Relaxed structures from a DFT study of Si substituting for Sc at the coincidence interface of Al3Sc(111) with Si-terminated 3C-SiC(111)

They can include metastable forms and reference structures, such as a clean host or a free molecule. Learned potentials proposed many of the starting structures, and made any amorphous part.

A periodic cell (Al72C52Sc23Si53), relaxed in r2SCAN with the first 42 atoms held:
200
Lattice="11.5584 0 0 -5.7792 10.0099 0 -5.7792 3.3366 24.418" pbc="T T T"
Si -1.353 5.386 20.948
Si -3.546 7.731 20.938
Si -0.467 8.432 20.938
Si -5.741 10.021 20.948
Si -2.613 10.748 20.938
Si 0.468 11.504 20.948
Si 0.934 3.042 20.951
Si 4.047 3.822 20.981
Si -4.425 4.646 20.951
Si 1.764 6.127 20.981
Si -6.657 6.952 20.981
Si 2.645 9.213 20.951
Si -7.988 12.307 20.989
C -3.136 5.917 21.523
C -0.034 6.62 21.521
C -5.331 8.262 21.521
C -2.209 8.97 21.458
C 0.899 9.693 21.523
C -4.389 11.3 21.523
C -1.26 12.028 21.521
C -0.912 3.6 21.637
C 2.263 4.311 21.634
C -6.189 5.163 21.634
C 3.079 7.427 21.634
C -7.508 10.533 21.637
C -9.764 12.778 21.637
Sc -5.177 3.928 23.545
Al -2.055 3.921 23.535
Sc 0.688 4.052 23.545
Al -0.542 6.639 23.52
Al -5.061 8.692 23.52
Sc -7.916 8.92 23.545
Al -6.658 11.362 23.535
Al -9.471 11.628 23.535
Al -1.023 11.58 23.52
Al 3.391 4.073 23.639
Al -6.547 6.259 23.639
Al -3.393 6.317 23.55
Al 2.309 6.569 23.639
Al 0.681 9.271 23.55
Al -3.914 11.323 23.55
Sc -2.209 8.97 23.655
Al -0.747 1.419 1.534
Al 2.143 1.412 1.467
Al 5.042 1.483 1.461
Al 7.858 1.469 1.533
Sc 0.725 3.884 1.469
Al -2.182 4.003 1.535
Al 3.622 3.965 1.529
Sc 6.507 4.045 1.468
Al -0.762 6.435 1.461
Al 2.099 6.422 1.528
Al -3.62 6.508 1.468
Al 4.988 6.513 1.527
Al -5.13 8.983 1.46
Sc -2.209 8.971 1.503
Al 0.627 8.982 1.468
Sc 3.477 8.971 1.468
Sc 3.582 2.285 3.838
Sc 0.662 7.296 3.838
Sc 6.462 7.319 3.838
Al 0.685 2.282 3.862
Al 6.465 2.307 3.873
Sc 9.349 2.297 3.854
Al -0.762 4.789 3.873
Al 2.134 4.79 3.875
Al 5.016 4.814 3.876
Al 7.913 4.812 3.861
Al -2.211 7.298 3.868
Al 3.556 7.298 3.876
Al -3.659 9.807 3.868
Al -0.761 9.806 3.866
Al 2.109 9.807 3.863
Al 5.002 9.805 3.873
Al -0.773 3.141 6.237
Al 2.125 3.134 6.225
Al 5.014 3.113 6.234
Al 7.895 3.123 6.234
Al 0.66 5.642 6.232
Al 6.452 5.633 6.226
Al -3.66 8.147 6.244
Al -0.775 8.128 6.24
Al 2.125 8.132 6.225
Al 5.027 8.146 6.231
Al -2.201 10.634 6.241
Al 3.577 10.637 6.235
Sc -2.235 5.641 6.259
Sc 3.567 5.633 6.291
Sc 0.683 10.617 6.259
Sc -5.084 10.654 6.258
Al 5.064 1.429 8.645
Al 3.572 3.947 8.644
Sc 6.393 3.94 8.554
Sc 0.686 4.032 8.553
Al -0.823 6.438 8.645
Al 2.104 6.472 8.643
Al 5.023 6.48 8.644
Sc 3.62 8.927 8.553
Al -5.099 9.032 8.643
Sc -2.214 8.97 8.61
Al 7.993 1.442 8.667
Al 2.147 1.513 8.66
Al -0.797 1.55 8.665
Al -2.276 3.895 8.667
Al -3.714 6.464 8.659
Al 0.708 8.924 8.661
Al 6.671 2.17 10.932
Al -0.984 4.676 10.931
Al -6.547 10.052 10.931
Al 0.654 2.465 10.972
Al -3.794 4.695 10.973
Al 2.172 4.817 10.96
Al 4.968 4.837 10.963
Al 3.555 7.247 10.961
Al -2.36 7.274 10.973
Al -0.672 9.69 10.974
Al 2.278 9.738 10.972
Al -3.607 9.945 10.973
Sc 3.747 2.283 11.059
Sc 0.575 7.152 11.056
Sc -5.181 7.466 11.058
Si -2.21 2.296 11.165
Si 0.887 3.017 13.435
Si 4.012 3.868 13.419
Si -4.383 4.616 13.435
Si -1.281 5.357 13.426
Si 1.819 6.133 13.419
Si 4.875 6.898 13.419
Si -3.465 7.643 13.414
Si -0.436 8.546 13.413
Si 2.645 9.264 13.434
Si -5.802 9.97 13.426
Si -2.731 10.717 13.413
Si 0.454 11.58 13.426
Si -2.21 2.296 13.515
C 4.419 2.04 13.983
C 2.23 4.342 14.05
C 0.033 6.693 13.984
C -5.303 8.164 13.983
C 7.57 2.824 14.099
C -0.863 3.572 14.098
C 5.358 5.119 14.051
C -3.048 5.877 14.077
C 3.12 7.439 14.05
C -2.211 8.969 14.057
C 0.886 9.789 14.077
C -7.557 10.501 14.098
C -4.468 11.241 14.077
Si 0.026 6.682 15.925
Si -5.309 8.177 15.925
Si -2.21 8.969 15.949
Si -1.346 12.049 15.925
Si -3.993 2.809 15.977
Si -0.874 3.584 15.976
Si 2.23 4.354 15.951
Si 5.347 5.112 15.951
Si -3.078 5.88 15.96
Si 3.131 7.432 15.951
Si 0.9 9.763 15.96
Si -7.541 10.505 15.976
Si -4.452 11.266 15.96
C 2.666 2.556 16.547
C -4.872 6.389 16.547
C -1.753 7.175 16.542
C 1.356 7.954 16.547
C -3.992 9.471 16.541
C -0.885 10.262 16.541
C 5.775 3.313 16.552
C -2.656 4.087 16.579
C 0.458 4.883 16.552
C 3.57 5.633 16.559
C -7.083 8.702 16.552
C 2.242 11.024 16.578
C -6.215 11.797 16.579
Si -1.766 7.175 18.441
Si -3.986 9.484 18.441
Si -0.876 10.251 18.44
Si 2.683 2.555 18.452
Si 5.784 3.307 18.455
Si -2.657 4.087 18.465
Si 0.448 4.879 18.455
Si 3.57 5.633 18.462
Si -4.878 6.404 18.452
Si 1.347 7.941 18.452
Si -7.081 8.714 18.455
Si 2.244 11.023 18.465
Si -6.214 11.8 18.465
C -3.552 7.685 19.031
C -0.425 8.45 19.031
C -2.65 10.776 19.031
C 0.893 3.087 19.06
C 4.017 3.84 19.075
C -4.445 4.588 19.061
C -1.338 5.371 19.051
C 1.794 6.143 19.075
C -6.659 6.917 19.075
C 2.704 9.225 19.06
C -5.761 10.015 19.051
C 0.473 11.524 19.051
C -7.988 12.306 19.09

A periodic cell (Al72C52Sc23Si53), relaxed in r2SCAN with the first 42 atoms held:
200
Lattice="11.5584 0 0 -5.7792 10.0099 0 -5.7792 3.3366 24.418" pbc="T T T"
Si -1.353 5.386 20.948
Si -3.546 7.731 20.938
Si -0.467 8.432 20.938
Si -5.741 10.021 20.948
Si -2.613 10.748 20.938
Si 0.468 11.504 20.948
Si 0.934 3.042 20.951
Si 4.047 3.822 20.981
Si -4.425 4.646 20.951
Si 1.764 6.127 20.981
Si -6.657 6.952 20.981
Si 2.645 9.213 20.951
Si -7.988 12.307 20.989
C -3.136 5.917 21.523
C -0.034 6.62 21.521
C -5.331 8.262 21.521
C -2.209 8.97 21.458
C 0.899 9.693 21.523
C -4.389 11.3 21.523
C -1.26 12.028 21.521
C -0.912 3.6 21.637
C 2.263 4.311 21.634
C -6.189 5.163 21.634
C 3.079 7.427 21.634
C -7.508 10.533 21.637
C -9.764 12.778 21.637
Sc -5.177 3.928 23.545
Al -2.055 3.921 23.535
Sc 0.688 4.052 23.545
Al -0.542 6.639 23.52
Al -5.061 8.692 23.52
Sc -7.916 8.92 23.545
Al -6.658 11.362 23.535
Al -9.471 11.628 23.535
Al -1.023 11.58 23.52
Al 3.391 4.073 23.639
Al -6.547 6.259 23.639
Al -3.393 6.317 23.55
Al 2.309 6.569 23.639
Al 0.681 9.271 23.55
Al -3.914 11.323 23.55
Sc -2.209 8.97 23.655
Al -5.156 8.944 1.449
Al -0.771 1.385 1.52
Al 2.121 1.38 1.459
Al 7.83 1.433 1.523
Al 5.016 1.452 1.455
Sc 0.702 3.852 1.468
Al 3.598 3.935 1.518
Al -2.204 3.972 1.526
Sc 6.485 4.012 1.463
Al -0.785 6.405 1.462
Al 2.073 6.389 1.523
Al -3.646 6.475 1.467
Al 4.962 6.479 1.529
Sc -2.234 8.937 1.495
Al 0.601 8.945 1.464
Sc 3.448 8.938 1.458
Sc 3.532 2.225 3.825
Sc 9.299 2.229 3.82
Al 7.862 4.751 3.849
Sc 0.617 7.231 3.841
Sc 6.413 7.256 3.838
Al 2.058 9.739 3.848
Al 0.638 2.219 3.85
Al 6.413 2.243 3.856
Al -0.805 4.726 3.864
Al 2.088 4.729 3.86
Al 4.969 4.753 3.866
Al -2.259 7.234 3.857
Al 3.508 7.236 3.87
Al -3.707 9.741 3.855
Al -0.809 9.742 3.856
Al 4.951 9.732 3.855
Al -0.85 3.035 6.191
Al 4.929 3.031 6.218
Al 7.822 3.03 6.181
Al 2.048 3.052 6.211
Sc -2.299 5.549 6.24
Al 0.595 5.535 6.226
Al 6.377 5.528 6.224
Al -3.732 8.044 6.231
Al -0.847 8.033 6.227
Al 2.056 8.029 6.232
Al 4.949 8.046 6.239
Sc -5.151 10.55 6.231
Al -2.282 10.544 6.218
Al 3.507 10.526 6.192
Sc 3.492 5.543 6.264
Sc 0.6 10.521 6.25
Al -0.822 1.328 8.535
Al 7.821 1.283 8.541
Al -2.351 3.826 8.534
Sc 6.34 3.751 8.546
Al 4.916 1.306 8.622
Al 2.05 1.374 8.628
Sc 0.521 3.86 8.556
Al 3.447 3.862 8.632
Al -0.93 6.342 8.65
Al 1.991 6.335 8.637
Sc 3.517 8.846 8.57
Sc -2.311 8.857 8.568
Al -3.824 6.324 8.661
Al 4.969 6.344 8.668
Al -5.149 8.812 8.688
Al 0.574 8.79 8.66
Sc -2.305 2.086 10.754
Al 6.41 2.001 10.917
Al -1.093 4.64 10.941
Al 1.944 4.645 10.921
Al 4.834 4.647 10.927
Sc 3.547 2.19 11.021
Al 0.556 2.284 11.009
Al -3.931 4.638 10.951
Al 3.185 7.087 10.975
Al -2.767 7.25 10.972
Al -0.838 9.595 10.967
Al 2.094 9.563 10.994
Al -6.483 9.656 10.988
Al -3.725 9.794 10.98
Sc 0.379 7.04 11.134
Si 5.664 7.064 11.147
Si -2.167 2.348 13.424
Si 0.924 3.062 13.438
Si 4.059 3.898 13.421
Si -4.357 4.639 13.441
Si -1.252 5.392 13.416
Si 1.881 6.186 13.417
Si -3.467 7.709 13.429
Si -0.42 8.595 13.431
Si 2.696 9.315 13.443
Si -2.693 10.743 13.442
Si 0.499 11.626 13.435
Si 4.993 6.967 13.484
Si -5.773 10.006 13.479
C 0.074 6.741 13.949
C 4.453 2.075 14.002
C 2.276 4.388 14.039
C 3.192 7.482 14.041
C 7.6 2.866 14.104
C -0.819 3.623 14.095
C 5.4 5.161 14.059
C -3.026 5.917 14.059
C -5.251 8.231 14.081
C -2.184 9.005 14.087
C 0.918 9.828 14.071
C -7.521 10.543 14.114
C -4.434 11.283 14.089
Si 2.26 4.388 15.948
Si 0.054 6.709 15.915
Si -1.321 12.078 15.936
Si -3.964 2.84 15.969
Si -0.847 3.615 15.965
Si 5.376 5.142 15.959
Si -3.057 5.908 15.952
Si 3.17 7.466 15.952
Si -5.278 8.224 15.972
Si -2.187 9.001 15.968
Si 0.926 9.794 15.958
Si -7.519 10.541 15.98
Si -4.426 11.301 15.975
C 0.485 4.914 16.548
C -1.728 7.199 16.538
C 1.383 7.979 16.538
C 2.69 2.589 16.554
C 5.798 3.341 16.559
C -2.63 4.116 16.574
C 3.596 5.662 16.562
C -4.847 6.417 16.562
C -7.062 8.735 16.575
C -3.962 9.51 16.572
C -0.859 10.289 16.551
C 2.262 11.053 16.58
C -6.192 11.829 16.582
Si -1.751 7.188 18.439
Si 1.362 7.956 18.448
Si -0.859 10.268 18.445
Si 2.697 2.575 18.456
Si 5.799 3.323 18.457
Si -2.642 4.103 18.46
Si 0.464 4.898 18.451
Si 3.585 5.651 18.464
Si -4.862 6.418 18.458
Si -7.071 8.732 18.464
Si -3.967 9.507 18.456
Si 2.256 11.04 18.464
Si -6.201 11.819 18.466
C -3.538 7.699 19.035
C -0.412 8.462 19.031
C -2.635 10.794 19.039
C 0.905 3.104 19.063
C 4.029 3.856 19.079
C -4.431 4.6 19.064
C -1.326 5.384 19.051
C 1.806 6.158 19.077
C -6.647 6.931 19.081
C 2.712 9.239 19.064
C -5.75 10.032 19.058
C 0.485 11.538 19.055
C -7.978 12.321 19.091

A periodic cell (Al72C52Sc23Si53), relaxed in r2SCAN with the first 42 atoms held:
200
Lattice="11.5584 0 0 -5.7792 10.0099 0 -5.7792 3.3366 24.418" pbc="T T T"
Si -1.353 5.386 20.948
Si -3.546 7.731 20.938
Si -0.467 8.432 20.938
Si -5.741 10.021 20.948
Si -2.613 10.748 20.938
Si 0.468 11.504 20.948
Si 0.934 3.042 20.951
Si 4.047 3.822 20.981
Si -4.425 4.646 20.951
Si 1.764 6.127 20.981
Si -6.657 6.952 20.981
Si 2.645 9.213 20.951
Si -7.988 12.307 20.989
C -3.136 5.917 21.523
C -0.034 6.62 21.521
C -5.331 8.262 21.521
C -2.209 8.97 21.458
C 0.899 9.693 21.523
C -4.389 11.3 21.523
C -1.26 12.028 21.521
C -0.912 3.6 21.637
C 2.263 4.311 21.634
C -6.189 5.163 21.634
C 3.079 7.427 21.634
C -7.508 10.533 21.637
C -9.764 12.778 21.637
Sc -5.177 3.928 23.545
Al -2.055 3.921 23.535
Sc 0.688 4.052 23.545
Al -0.542 6.639 23.52
Al -5.061 8.692 23.52
Sc -7.916 8.92 23.545
Al -6.658 11.362 23.535
Al -9.471 11.628 23.535
Al -1.023 11.58 23.52
Al 3.391 4.073 23.639
Al -6.547 6.259 23.639
Al -3.393 6.317 23.55
Al 2.309 6.569 23.639
Al 0.681 9.271 23.55
Al -3.914 11.323 23.55
Sc -2.209 8.97 23.655
Al 5.046 1.497 1.45
Al -0.749 6.447 1.448
Al -0.735 1.425 1.519
Al 2.154 1.423 1.463
Al 7.862 1.48 1.517
Sc 0.735 3.891 1.464
Al -2.175 4.019 1.52
Al 3.632 3.979 1.526
Sc 6.515 4.057 1.471
Al 2.109 6.432 1.524
Al -3.616 6.518 1.46
Al 4.997 6.521 1.522
Al -5.121 8.988 1.454
Sc -2.202 8.98 1.494
Al 0.636 8.989 1.458
Sc 3.486 8.981 1.467
Al 0.708 2.301 3.849
Sc 3.598 2.306 3.821
Sc 9.367 2.317 3.796
Al -2.199 7.319 3.85
Sc 0.681 7.32 3.832
Sc 6.479 7.33 3.829
Al -0.751 9.83 3.846
Al 2.13 9.827 3.844
Al 6.477 2.328 3.864
Al -0.74 4.808 3.852
Al 2.155 4.806 3.866
Al 5.032 4.83 3.887
Al 7.929 4.832 3.857
Al 3.579 7.315 3.87
Al -3.644 9.826 3.857
Al 5.023 9.817 3.86
Al -0.749 3.174 6.174
Al 2.166 3.178 6.224
Al 7.875 3.176 6.215
Sc -2.186 5.701 6.21
Al 0.699 5.666 6.226
Al -3.64 8.167 6.229
Al -0.752 8.164 6.223
Al 2.159 8.159 6.225
Al 5.045 8.157 6.233
Sc 0.69 10.617 6.207
Sc -5.055 10.681 6.248
Al -2.172 10.682 6.222
Al 3.595 10.67 6.171
Al 5.083 3.173 6.292
Al 6.47 5.603 6.324
Sc 3.582 5.671 6.264
Al 7.915 1.449 8.469
Al -0.715 1.535 8.517
Al -2.196 4.055 8.466
Al 5.102 1.578 8.62
Al 3.707 4.001 8.63
Sc 0.677 4.053 8.582
Al -3.706 6.482 8.636
Al -0.783 6.521 8.605
Al 2.17 6.504 8.624
Al 5.081 6.458 8.642
Al -5.057 9.047 8.637
Sc -2.19 9.024 8.567
Al 0.719 8.983 8.634
Sc 3.643 9.024 8.579
Al 2.187 1.553 8.654
Si 6.879 3.729 9.039
Sc -2.241 2.378 10.675
Al 5.102 4.771 10.923
Al -0.9 4.863 10.939
Al -2.299 7.339 10.946
Al -0.682 9.748 10.947
Al -6.462 10.024 10.931
Al 6.508 2.119 11.011
Al 0.672 2.487 10.997
Al 2.194 4.864 10.988
Sc 0.665 7.258 10.986
Al 3.633 7.302 10.96
Al 2.265 9.785 11.001
Al -3.578 9.949 10.957
Sc 3.679 2.308 11.097
Al -3.712 4.861 11.077
Sc -5.131 7.504 11.088
Si -2.216 2.278 13.391
Si 3.987 3.872 13.438
Si -1.281 5.335 13.447
Si 1.795 6.123 13.435
Si 4.859 6.885 13.43
Si -3.468 7.632 13.427
Si -0.443 8.516 13.419
Si 2.642 9.242 13.447
Si -5.815 9.955 13.433
Si -2.742 10.707 13.426
Si 0.88 3.018 13.456
Si -4.411 4.582 13.469
Si 0.439 11.567 13.47
C 4.396 2.033 13.993
C 0.018 6.681 14.017
C -5.309 8.146 13.98
C 7.554 2.806 14.109
C -0.867 3.559 14.101
C 2.216 4.338 14.075
C 5.339 5.11 14.06
C -3.058 5.86 14.076
C 3.107 7.42 14.062
C -2.216 8.957 14.06
C 0.875 9.77 14.082
C -7.564 10.479 14.093
C -4.48 11.227 14.078
Si 0.018 6.671 15.944
Si -5.316 8.165 15.928
Si -1.36 12.045 15.935
Si -3.996 2.796 15.975
Si -0.883 3.57 15.97
Si 2.218 4.349 15.968
Si 5.335 5.103 15.961
Si -3.085 5.866 15.965
Si 3.124 7.422 15.96
Si -2.216 8.96 15.954
Si 0.894 9.75 15.966
Si -7.549 10.497 15.964
Si -4.463 11.257 15.963
C -1.763 7.167 16.548
C -3.999 9.461 16.542
C -0.892 10.255 16.544
C 2.655 2.548 16.555
C 5.766 3.305 16.558
C -2.662 4.077 16.58
C 0.448 4.874 16.566
C 3.562 5.625 16.571
C -4.879 6.379 16.551
C 1.351 7.945 16.559
C -7.088 8.692 16.555
C 2.236 11.013 16.579
C -6.223 11.787 16.579
Si -1.772 7.169 18.445
Si -3.99 9.478 18.442
Si -0.88 10.247 18.443
Si 2.676 2.549 18.456
Si 5.779 3.301 18.457
Si -2.661 4.08 18.465
Si 0.442 4.873 18.46
Si 3.566 5.629 18.469
Si -4.883 6.398 18.455
Si 1.345 7.937 18.458
Si -7.083 8.709 18.455
Si 2.241 11.018 18.463
Si -6.22 11.794 18.463
C -3.557 7.681 19.034
C -0.428 8.445 19.033
C -2.655 10.771 19.033
C 0.888 3.082 19.064
C 4.013 3.836 19.08
C -4.448 4.583 19.063
C -1.343 5.367 19.055
C 1.79 6.139 19.081
C -6.662 6.912 19.079
C 2.702 9.221 19.063
C -5.764 10.011 19.053
C 0.47 11.519 19.052
C -7.992 12.302 19.091

A periodic cell (Al72C52Sc23Si53), relaxed in r2SCAN with the first 42 atoms held:
200
Lattice="11.5584 0 0 -5.7792 10.0099 0 -5.7792 3.3366 24.418" pbc="T T T"
Si -1.353 5.386 20.948
Si -3.546 7.731 20.938
Si -0.467 8.432 20.938
Si -5.741 10.021 20.948
Si -2.613 10.748 20.938
Si 0.468 11.504 20.948
Si 0.934 3.042 20.951
Si 4.047 3.822 20.981
Si -4.425 4.646 20.951
Si 1.764 6.127 20.981
Si -6.657 6.952 20.981
Si 2.645 9.213 20.951
Si -7.988 12.307 20.989
C -3.136 5.917 21.523
C -0.034 6.62 21.521
C -5.331 8.262 21.521
C -2.209 8.97 21.458
C 0.899 9.693 21.523
C -4.389 11.3 21.523
C -1.26 12.028 21.521
C -0.912 3.6 21.637
C 2.263 4.311 21.634
C -6.189 5.163 21.634
C 3.079 7.427 21.634
C -7.508 10.533 21.637
C -9.764 12.778 21.637
Sc -5.177 3.928 23.545
Al -2.055 3.921 23.535
Sc 0.688 4.052 23.545
Al -0.542 6.639 23.52
Al -5.061 8.692 23.52
Sc -7.916 8.92 23.545
Al -6.658 11.362 23.535
Al -9.471 11.628 23.535
Al -1.023 11.58 23.52
Al 3.391 4.073 23.639
Al -6.547 6.259 23.639
Al -3.393 6.317 23.55
Al 2.309 6.569 23.639
Al 0.681 9.271 23.55
Al -3.914 11.323 23.55
Sc -2.209 8.97 23.655
Al -0.746 1.418 1.524
Al 2.144 1.411 1.462
Al 5.039 1.48 1.456
Al 7.856 1.467 1.523
Sc 0.725 3.884 1.467
Al -2.182 4.004 1.525
Al 3.621 3.964 1.525
Sc 6.506 4.045 1.467
Al -0.763 6.437 1.456
Al 2.098 6.422 1.524
Al -3.621 6.51 1.463
Al 4.988 6.513 1.524
Al -5.128 8.982 1.455
Sc -2.21 8.97 1.5
Al 0.624 8.979 1.462
Sc 3.476 8.97 1.466
Al 0.692 2.283 3.848
Sc 3.578 2.28 3.825
Sc 9.347 2.296 3.832
Al 7.906 4.816 3.847
Sc 0.66 7.299 3.824
Sc 6.465 7.318 3.825
Al 2.105 9.798 3.849
Al 6.454 2.305 3.858
Al -0.757 4.797 3.858
Al 2.134 4.79 3.873
Al 5.013 4.812 3.874
Al -2.212 7.299 3.868
Al 3.555 7.296 3.874
Al -3.658 9.805 3.868
Al -0.764 9.804 3.866
Al 5.005 9.796 3.857
Al -0.764 3.149 6.197
Al 2.123 3.136 6.221
Al 4.997 3.104 6.232
Al 7.88 3.126 6.194
Sc -2.235 5.628 6.224
Al 6.447 5.631 6.223
Al 0.66 5.656 6.23
Al 2.126 8.129 6.223
Al 5.038 8.136 6.23
Sc 0.691 10.622 6.224
Al 3.578 10.621 6.194
Sc -5.098 10.658 6.224
Sc 3.564 5.632 6.283
Al -3.613 8.164 6.298
Al -0.815 8.158 6.293
Al -2.21 10.583 6.293
Al 7.891 1.402 8.52
Al -0.717 1.483 8.52
Al -2.264 3.999 8.519
Al 4.974 1.34 8.626
Al 2.172 1.459 8.639
Sc 6.418 3.896 8.574
Sc 0.632 4.026 8.573
Al 3.551 3.951 8.641
Al -3.686 6.512 8.638
Al 2.112 6.484 8.642
Al 5.024 6.46 8.642
Al -0.86 6.561 8.629
Al 0.645 8.923 8.641
Al -4.988 8.998 8.627
Sc 3.639 8.972 8.574
Si -2.236 8.982 8.986
Sc -2.219 2.294 10.688
Al 6.52 2.14 10.929
Al -0.942 4.814 10.929
Al -6.454 9.938 10.931
Al 0.664 2.446 10.989
Al -3.791 4.716 10.989
Al 2.123 4.833 10.962
Al 4.968 4.786 10.962
Al -2.329 7.271 10.99
Al 3.588 7.273 10.964
Al -0.69 9.722 10.991
Al 2.25 9.732 10.988
Al -3.639 9.915 10.998
Sc 3.665 2.306 11.079
Sc 0.629 7.203 11.086
Sc -5.168 7.382 11.078
Si -2.208 2.297 13.39
Si 0.889 3.029 13.443
Si 4.015 3.874 13.437
Si -4.391 4.613 13.443
Si -1.274 5.352 13.433
Si 1.826 6.13 13.437
Si 4.873 6.897 13.438
Si -3.464 7.649 13.436
Si -0.437 8.546 13.437
Si 2.655 9.259 13.442
Si -5.81 9.969 13.436
Si -2.725 10.718 13.438
Si 0.458 11.589 13.436
C 4.414 2.041 13.99
C 0.038 6.701 13.987
C -5.298 8.16 13.99
C 7.564 2.828 14.097
C -0.855 3.578 14.096
C 2.236 4.345 14.062
C 5.355 5.122 14.064
C -3.044 5.878 14.075
C 3.122 7.435 14.064
C -2.209 8.97 14.07
C 0.887 9.793 14.076
C -7.555 10.495 14.096
C -4.469 11.24 14.076
Si 0.031 6.684 15.932
Si -5.309 8.174 15.934
Si -1.348 12.053 15.934
Si -3.989 2.81 15.965
Si -0.874 3.583 15.964
Si 2.231 4.357 15.961
Si 5.346 5.111 15.962
Si -3.075 5.877 15.962
Si 3.135 7.433 15.962
Si -2.209 8.97 15.962
Si 0.904 9.766 15.963
Si -7.542 10.509 15.965
Si -4.454 11.268 15.963
C -1.751 7.176 16.545
C -3.992 9.471 16.545
C -0.883 10.264 16.545
C 2.665 2.557 16.552
C 5.775 3.313 16.557
C -2.654 4.087 16.576
C 0.459 4.886 16.556
C 3.571 5.634 16.57
C -4.87 6.388 16.553
C 1.359 7.957 16.552
C -7.08 8.703 16.557
C 2.243 11.026 16.576
C -6.215 11.798 16.576
Si -1.765 7.174 18.443
Si -3.986 9.485 18.444
Si -0.874 10.252 18.444
Si 2.682 2.555 18.455
Si 5.785 3.307 18.456
Si -2.656 4.086 18.462
Si 0.449 4.88 18.456
Si 3.571 5.634 18.468
Si -4.877 6.403 18.455
Si 1.349 7.943 18.455
Si -7.079 8.714 18.456
Si 2.246 11.024 18.462
Si -6.214 11.801 18.462
C -3.551 7.685 19.032
C -0.424 8.45 19.032
C -2.65 10.776 19.033
C 0.893 3.088 19.062
C 4.017 3.84 19.079
C -4.444 4.587 19.062
C -1.338 5.371 19.052
C 1.794 6.144 19.079
C -6.657 6.917 19.079
C 2.705 9.226 19.062
C -5.761 10.017 19.053
C 0.474 11.524 19.052
C -7.988 12.307 19.09
